DFT results

α-argentic fluoride, isolated sheet, 2 monolayers by r2SCAN+D3(BJ) => density of states within about 0.2 eV of the Fermi level 0.559 states/eV per atom
rhombohedral Y2InGaO6 [R3] by GGA-PBEsol => formation energy -2.66 eV/atom
rucklidgeite (PbBi2Te4) [R-3m], neutral Bi vacancy, 28-atom cell, from the pure elements by PET-OMAD-S (machine-learned potential) (remark: doubtful: it includes the strain energy of another functional's geometry) => formation energy 2.10 eV
monoclinic Co3Ni2Si10 [C2/m], neutral vacant silicon site (site 2 of 5), 45 atoms/cell by r²SCAN => density of states within about 0.4 eV of the Fermi level 0.234 states/eV per atom
L12 TaIr3, (111) facet, 4.5 Å thick by optB88-vdW => calculated band gap 0.00 eV
monoclinic La5YO9 [Cm], neutral vacant oxygen site (site 9 of 9), 30 atoms/cell by HSE06@PBE => calculated widest gap near the Fermi level 3.970 eV, calculated gap between filled and empty levels 1.331 eV
orthorhombic Ta3CN2 [Amm2], (010) facet, 4.6 Å thick by GGA-PBE => work function 4.31 eV
w-aluminium nitride, (10-10) facet, 8.1 Å thick by GGA-PBE => electron affinity 3.10 eV [expt.: AlN (wurtzite, P63mc): electron affinity = 1.9 eV (298 K)]
rhombohedral Sc3InGa2Al2O12 [R3] by MACE-MPA-0+D3(BJ) (machine-learned potential) => formation energy -2.93 eV/atom
Zr2CN [Pm], Cl substituting for C (site 2 of 4), 25% Cl by GGA-PBEsol => density of states within about 0.4 eV of the Fermi level 0.347 states/eV per atom
PdNb2S3Se3 [Cm], sheet, 1 layer by MACE-MPA-0 (machine-learned potential) (remark: doubtful: it includes the strain energy of another functional's geometry) => formation energy -0.76 eV/atom
HfRe2 [P63/mmc], (10-10) surface, 9.0 Å film by r²SCAN => density of states within about 0.2 eV of the Fermi level 0.851 states/eV per atom
4H-carborundum, (10-10) facet, 10.7-Å-thick slab passivated with hydrogen by PBE+D3 => ionization potential 5.00 eV
ZnAl3C3 [R3m], (11-20) surface, 8.4 Å film by GGA-PBEsol => mean distance to the nearest neighbour 1.958 Å, distance between the film's outermost nuclei 6.871 Å, shortest distance between two atoms 1.920 Å
tetragonal YCuAs2 [P4/nmm], substitutional tin on the arsenic site (4-fold site), 1/16 substitution by r²SCAN => density of states within about 0.4 eV of the Fermi level 0.271 states/eV per atom
trigonal GaAl2N3 [P-3m1], (11-20) facet, 8.7 Å thick by PBEsol+D3 (remark: doubtful: it includes the strain energy of another functional's geometry) => surface energy 3.27 J/m2